{"compound": "Pb3Si4C3", "space_group": "R3m", "method": "PET-OMat-S (machine-learned potential)", "wavenumber of the lowest-lying optical phonon at the Brillouin zone centre (negative if imaginary) [1/cm]": 17.64}
{"compound": "CsMg₃CdAs₃", "space_group": "Pmm2, No. 25", "method": "DFT (PBEsol)", "wavenumber of the lowest-lying optical phonon at the Brillouin zone centre (negative if imaginary) [1/cm]": 38.51}
{"compound": "Mo₂Cr₃", "space_group": "I4/mmm, No. 139", "method": "SevenNet-0 (machine-learned potential)", "wavenumber of the lowest-lying optical phonon at the Brillouin zone centre (negative if imaginary) [1/cm]": 61.99}
{"compound": "Zr₃Ir₄Ge₄", "space_group": "Immm, No. 71", "method": "PET-OMat-S (machine-learned potential)", "wavenumber of the lowest-lying optical phonon at the Brillouin zone centre (negative if imaginary) [1/cm]": 65.49}
{"compound": "InAl3BP5", "space_group": "R3m", "method": "GFN1-xTB (tight binding)", "wavenumber of the lowest-lying optical phonon at the Brillouin zone centre (negative if imaginary) [1/cm]": 41.69}
{"compound": "Y₅Lu₃Sb₈", "space_group": "R3̄m, No. 166", "method": "MACE-MPA-0 (machine-learned potential)", "wavenumber of the lowest-lying optical phonon at the Brillouin zone centre (negative if imaginary) [1/cm]": 52.11}
{"compound": "BaAu₂AlSn", "space_group": "P4/nmm, No. 129", "method": "PET-MAD-S 1.6 (machine-learned potential)", "wavenumber of the lowest-lying optical phonon at the Brillouin zone centre (negative if imaginary) [1/cm]": -45.75}
{"compound": "calcium disilicide", "space_group": "P4₃32, No. 212", "method": "r2SCAN meta-GGA", "wavenumber of the lowest-lying optical phonon at the Brillouin zone centre (negative if imaginary) [1/cm]": 74.30}
{"compound": "urea phase IV (CH₄N₂O)", "system": "at 1 GPa", "method": "HSE06+D3(BJ)", "remark": "doubtful: it relaxed to a cell whose proportions differ from the given one's by over 8%", "wavenumber of the lowest-lying optical phonon at the Brillouin zone centre (negative if imaginary) [1/cm]": 105.0}
{"compound": "Au2TiF6", "space_group": "P-31m", "method": "DFT (PBEsol)", "wavenumber of the lowest-lying optical phonon at the Brillouin zone centre (negative if imaginary) [1/cm]": -31.32}
{"compound": "CH3N3O2Se", "space_group": "P-1", "method": "rVV10", "wavenumber of the lowest-lying optical phonon at the Brillouin zone centre (negative if imaginary) [1/cm]": 50.99}
{"compound": "Fe3Pt2", "space_group": "P63/mmc", "method": "DFT (PBEsol)", "wavenumber of the lowest-lying optical phonon at the Brillouin zone centre (negative if imaginary) [1/cm]": 29.46}
{"compound": "Pt₂ZnSn₄", "space_group": "R3̄m, No. 166", "method": "PET-OMAD-S (machine-learned potential)", "wavenumber of the lowest-lying optical phonon at the Brillouin zone centre (negative if imaginary) [1/cm]": 44.73}
{"compound": "Ge3SiC2", "space_group": "Cm", "method": "PET-OMat-S (machine-learned potential)", "wavenumber of the lowest-lying optical phonon at the Brillouin zone centre (negative if imaginary) [1/cm]": 125.7}
{"compound": "CuSnF₆", "space_group": "I4/m, No. 87", "method": "DFT (PBEsol)", "wavenumber of the lowest-lying optical phonon at the Brillouin zone centre (negative if imaginary) [1/cm]": -39.34}
{"compound": "Sc2NiCu2", "space_group": "I4/mmm", "method": "DFT (PBEsol)", "wavenumber of the lowest-lying optical phonon at the Brillouin zone centre (negative if imaginary) [1/cm]": 125.4}